Within LAK, the (110) surface of NaC (space group I41/acd) (11.9 Å film) (remark: doubtful: it includes the strain energy of another functional's geometry) is found to have a surface energy γ of 0.53 J/m^2.
AlMo3(010) surface (space group Immm) (8.8 Å thin film) was studied in r2SCAN, where its electron work function equals 4.81 eV.
Within HSEsol, a sheet of ZrNCl (space group R-3m) (3 layers) is found to have an ionization potential (IP) of 7.28 eV.
A neutral Ni-site vacancy in NiCoB (space group Fmmm) (in-plane biaxial strain of -2.4%, (100)-oriented ({001} in the tetragonal setting), supercell size 24 atoms) was studied in PBEsol, where its mean outward NN displacement Δr around the defect equals -0.043 angstrom and its greatest distance moved by any host atom equals 0.155 angstrom.
Within PBE+D3(BJ), ordered In0.75Ga0.25Se0.5S0.5 (space group P3m1) (with -3% equibiaxial strain applied parallel to (0001)) is found to have a calculated largest energy gap near the Fermi level of 1.138 eV and a calculated HOMO-LUMO gap of 1.138 eV.
Within SevenNet-l3i5+D3(BJ) (machine-learned potential), ordered In0.5Ga0.5Se (space group P63mc) is found to have an elastic stiffness coefficient c44 of 6.88 GPa.
Within PBEsol, a substitutional Br impurity at the Te site in CdPbTe2 (space group R-3m) (on 1 of 14 sublattice sites) is found to have a substitution energy E_sub of -0.85 eV.
Mo3C2P (space group R32) was studied in PBE, where its electronic density of states near the Fermi level (within about 0.4 eV) equals 0.295 states/eV per atom.
Within PBE+D3(BJ), a sheet of WReS2Te2 (space group Pm) (1 layer) is found to have a ΔE_f of -0.19 eV/atom.
Within PBE0@PBE, ordered Ga0.5Al0.5Sb(11-20) surface (space group P3m1) (8.8 Å thin film) is found to have an electron affinity χ of 3.45 eV.
Sn2Ge3Si7 (space group Cm) was studied in PBE, where its ΔE_f equals 0.09 eV/atom.
Within LDA, Sn4Ni3(001) surface (space group C2/m) (15.0 Å thin film) is found to have an electron work function of 4.34 eV.
Hf3Si3N8 (space group Imm2) was studied in PET-OMat-S (machine-learned potential), where its ΔE_f equals -1.12 eV/atom.
Within WC, CuSrSb(11-20) surface (space group P63/mmc) (4.5 Å thin film) is found to have a calculated E_g of 1.25 eV.
Neutral antisite Si on the Sn sublattice (site 2 of 2) in Sn2Ge5Si5 (space group P1) (relative to the pure elements, supercell of 36 atoms) was studied in PET-OMAD-S (machine-learned potential), where its E_f equals -0.33 eV.
Within WC, a sheet of TiPtSe3Te (remark: doubtful) is found to have an electron work function of 4.56 eV.
Within PET-OMat-S (machine-learned potential), Ga2AsBi (space group P3m1) is found to have a polycrystalline shear modulus in the Voigt-Reuss-Hill approximation of 18.38 GPa, an E_VRH of 48.26 GPa, an elastic stiffness coefficient c11 of 74.76 GPa, an elastic stiffness coefficient c12 of 34.21 GPa, an elastic stiffness coefficient c13 of 20.01 GPa and an elastic stiffness coefficient c33 of 89.09 GPa.
Within PBEsol, a substitutional Ga impurity at the Si site in B2 ruthenium monosilicide (on 1 of 16 sublattice sites) is found to have an electronic density of states near the Fermi level (within about 0.4 eV) of 0.153 states/eV per atom.
PtPBr (space group P3m1) was studied in PBE+D3(BJ), where its electronic density of states near the Fermi level (within about 0.4 eV) equals 0.161 states/eV per atom.
Within PBEsol, Be4CdSe5 (space group I-4m2) is found to have a cell volume per atom of 18.9 Å³/atom.
A neutral Ga-site vacancy (6-fold site) in α-Ga4GeO8 (cell size N_atoms = 26) was studied in PBEsol, where its mean outward NN displacement Δr around the defect equals 0.147 angstrom and its greatest distance moved by any host atom equals 0.304 angstrom.
ordered W0.75Mo0.25O3 (space group Cm) was studied in HSE06 (remark: doubtful: the cell's symmetry or starting geometry may have kept it from a lower structure), where its calculated largest energy gap near the Fermi level equals 2.348 eV and its calculated HOMO-LUMO gap equals 2.348 eV.
Within PET-OMAD-S+D3(BJ) (machine-learned potential), Al3Ga2InSb6(100) surface (space group C2) (6.7 Å thin film) is found to have a surface energy γ of 0.80 J/m^2.
Within PBE+D3(BJ), a nanosheet of CdGeBr6 (space group R3) (1L nanosheet) is found to have an ionization potential (IP) of 6.94 eV.